First-principles data

- Cs$_{5}$HBr$_{4}$ in #139, (110) face, 10.7 Å thick film: PBEsol surface energy σ 0.08 J/m^2
- HfNiCuIn in #164, Ta atom occupying a Hf lattice site (TaHf), substitution level 1/8: PBEsol near-Fermi-level density of states (DOS, window half-width ≈ 0.4 eV) 0.518 states/eV per atom
- Pt3In in P63/mmc, (0001) surface, 9.2 Å film: HSE06 near-Fermi-level density of states (DOS, window half-width ≈ 0.2 eV) 0.674 states/eV per atom
- ordered Hf$_{0.5}$Ti$_{0.5}$N in #194: r2SCAN near-Fermi-level density of states (DOS, window half-width ≈ 0.2 eV) 0.057 states/eV per atom
- Cd$_{2}$AlIn$_{3}$O$_{8}$ in #166: PBEsol volume per atom 13.0 A^3/atom
- Heusler Rh$_{2}$CuSn in #225, (110) face, 8.7 Å thick film: v2-sregTM work function 4.76 eV
- MgAg$_{2}$Cu in #225, (110) face, 6.7 Å thick film: EAM (force field) surface energy σ 0.75 J/m^2
- K$_{8}$CaSe$_{9}$ in #8, middle impurity pair: HSE06 calculated maximum gap around the Fermi energy 1.034 eV, calculated energy gap between occupied and unoccupied states 1.034 eV